crystal  system  functional  remark  result
bare (100) face of TiN  reaction MoOCl4 → MoOCl3* + Cl* at a full inhibitor layer of butanethiol (bound by BuSH → C4H9S* + ½ H2; 5.6 per nm²), less one molecule per cell,, 1.78 nm² slab cell, gas phase at 10 Pa  transition-state theory on rev-vdW-DF2//r2SCAN+rVV10  not checked against measurements; from a constrained structure, not a true saddle; other bonds change too; the inhibitors move aside, over an unknown barrier; the reference layer relaxed to a lower form; the top may be a constrained point on the way into the layer; with estimated vibrations  log10 of the reverse rate constant in s⁻¹ (400 °C) 7.7
clean (110) facet of W  reaction Hf(MeCp)2Me(OMe) → Hf(MeCp)2(OMe)* + Me* (Hf(MeCp)2Me(OMe) = methoxo(methyl)bis(methylcyclopentadienyl)hafnium) at a full inhibitor layer of aniline (bound by aniline → C6H6N* + ½ H2; 2.7 per nm²), less one molecule per cell,, 1.48 nm² slab cell, gas phase at 10 Pa  transition-state theory on r2SCAN+rVV10  not checked against measurements; a lower path may exist; a product has no bond to the surface, and might desorb; an unconfirmed saddle; with estimated vibrations  log10 of the reverse rate constant in s⁻¹ (250 °C) 5.6
methyl-terminated amorphous SiO2 with residual OH (2.8 Si-CH3 and 1.4 OH per nm²), a model of SiOCH  reaction CCTBA → Co2(CO)5(C6H10)* + CO (CCTBA = dicobalt hexacarbonyl tert-butylacetylene) at a full inhibitor layer of (dimethylamino)trimethylsilane (bound by SiMe3(NMe2) + H* → SiC3H9* + C2H7N; 0.7 per nm²), 1.45 nm² slab cell, gas phase at 10 Pa  transition-state theory on optB88-vdW//r2SCAN+rVV10  not checked against measurements; its electronic state is in doubt; one patch of a glass that a learned potential made; the slab may have a lower form; with estimated vibrations  log10 of the reverse rate constant in s⁻¹ (250 °C) 7.0
bare Cu(111)  reaction AlHMe2 → AlMe2* + H* (AlHMe2 = hydridodimethylaluminium) at a full inhibitor layer of aniline (bound by aniline → C6H6N* + ½ H2; 5.4 per nm²), 1.48 nm² cell, gas at 10 Pa  transition-state theory on optB88-vdW//r2SCAN+rVV10  not checked against measurements; a lower path may exist; an inhibitor lifts off the surface, over an unknown barrier; from a constrained structure, not a true saddle; includes a rearrangement of the surface; other bonds change too; the inhibitors move aside, over an unknown barrier; the top may be a constrained point on the way into the layer; with estimated vibrations  log10 of the reverse rate constant in s⁻¹ (250 °C) 11.6
native oxide of Co metal (wurtzite CoO(0001) model, 5.7 bridging OH groups per nm²)  reaction [C4H9O3P]H* + MoCl5 → [C4H9O3P]MoCl4* + HCl at a full inhibitor layer of butylphosphonic acid (bound by BuPO3H2 → PC4H10O3* + H*; 2.8 per nm²), 1.40 nm² slab cell, gas phase at 10 Pa  transition-state theory on optB88-vdW//r2SCAN+rVV10  not checked against measurements; a chelated product may be lower; an unconfirmed saddle; its electronic state is in doubt; this method nearly closes the oxide's gap; with estimated vibrations  log10 of the reverse rate constant in s⁻¹ (400 °C) 12.8
clean (110) facet of Mo  reaction MoF6 → MoF6* (between the inhibitors) at a full inhibitor layer of trimethoxy(propyl)silane (bound by Si(nPr)(OMe)3 → SiC5H13O2* + CH2O* + ½ H2; 2.0 per nm²), 1.54 nm² slab cell, gas phase at 10 Pa  transition-state theory on optB88-vdW//r2SCAN+rVV10  not checked against measurements; from a constrained structure, not a true saddle; other bonds change too; the top may be a constrained point on the way into the layer; with estimated vibrations  log10 of the reverse rate constant in s⁻¹ (400 °C) -0.9
clean (0001) facet of Ru  reaction Ru(tmm)(CO)3 → Ru(tmm)(CO)2* + CO* (Ru(tmm)(CO)3 = tricarbonyl(trimethylenemethane)ruthenium) at a full inhibitor layer of benzenethiol (bound by PhSH → C6H5S* + ½ H2; 1.9 per nm²), less one molecule per cell,, 1.57 nm² slab cell, gas phase at 10 Pa  transition-state theory on optB88-vdW//r2SCAN+rVV10  not checked against measurements; an unconfirmed saddle; the inhibitors move aside, over an unknown barrier; with estimated vibrations  log10 of the reverse rate constant in s⁻¹ (250 °C) 10.2; log10 of the forward rate per site in s⁻¹, ignoring the reverse reaction (250 °C) 4.2
clean a-HfO2 surface  reaction Hf(NMe2)4 → Hf(NMe2)3* + NMe2* (Hf(NMe2)4 = tetrakis(dimethylamido)hafnium) at a full inhibitor layer of aniline (bound by aniline → C6H6N* + H*; 1.7 per nm²), less one molecule per cell,, 1.19 nm² slab cell, gas phase at 10 Pa  transition-state theory on r2SCAN+rVV10  not checked against measurements; from a constrained structure, not a true saddle; one patch of a glass that a learned potential made; other bonds change too; the constraint may raise the top; the reference layer relaxed to a lower form; with estimated vibrations  log10 of the reverse rate constant in s⁻¹ (250 °C) -5.7
amorphous Al2O3 surface bearing 7.2 OH groups per nm²  reaction MoCl5 → MoCl4* + Cl* at a full inhibitor layer of (dimethylamino)dimethyl(3,3,3-trifluoropropyl)silane (bound by SiMe2(C2H4CF3)(NMe2) + H* → SiC5H10F3* + C2H7N; 1.8 per nm²), 1.11 nm² slab cell, gas phase at 10 Pa  transition-state theory on HSE06-D3(BJ)//r2SCAN+rVV10  not checked against measurements; a product has no bond to the surface, and might desorb; a surface atom is drawn up, over an unknown barrier; an unconfirmed saddle; one patch of a glass that a learned potential made; other bonds change too; the slab has a lower form; with estimated vibrations  log10 of the reverse rate constant in s⁻¹ (400 °C) -1.4
hydroxylated m-ZrO2(-111), bridging OH coverage 4.5 nm⁻²  reaction O-H* + MoCl5 → O-MoCl4* + HCl at a full inhibitor layer of trimethoxy(propyl)silane (bound by Si(nPr)(OMe)3 + H* → SiC5H13O2* + CH4O; 2.3 per nm²), less one molecule per cell,, 1.33 nm² slab cell, gas phase at 10 Pa  transition-state theory on HSE06-D3(BJ)//r2SCAN+rVV10  not checked against measurements; other bonds change too; with estimated vibrations  log10 of the reverse rate constant in s⁻¹ (400 °C) 10.6; log10 of the reaction probability per collision (400 °C) 0.0
amorphous Si3N4 with 4.3 NH2 and 4.3 NH per nm², carrying the product of Ru(PhEt)(Et-chd) → Ru(PhEt)* + Et-chd  reaction Ru(PhEt)* + H2 → Ru(PhEt)(H2) (which leaves the surface, with the co-reactant's H-H bond parted), 1.16 nm² slab cell, gas phase at 10 Pa  transition-state theory on ωB97M-V//r2SCAN+rVV10  not checked against measurements; a higher saddle may lie on the way; a lower path may exist; a spin crossing wasn't calculated; an upper limit; its edge-sharing tetrahedra may be unusually reactive; its electronic state is in doubt; one patch of a glass that a learned potential made; the precursor's own reaction is doubtful; the reference surface relaxed to a lower form; the slab has a lower form; the surface rearranged as it relaxed  log10 of the reverse rate constant in s⁻¹ (250 °C) 6.8; log10 of the reaction probability per collision (250 °C) -6.8
bare C54-TiSi2(001)  reaction Hf(NMe2)4 → C8H23HfN4* + H* (by C-H scission; Hf(NMe2)4 = tetrakis(dimethylamido)hafnium) at a full inhibitor layer of 3-hexyne (bound by hexyne → C6H9* + H*; 2.6 per nm²), 1.57 nm² cell, gas at 10 Pa  transition-state theory on rev-vdW-DF2//r2SCAN+rVV10  not checked against measurements; a product has no bond to the surface, and might desorb; the slab has a lower form; with estimated vibrations  log10 of the reverse rate constant in s⁻¹ (250 °C) 10.9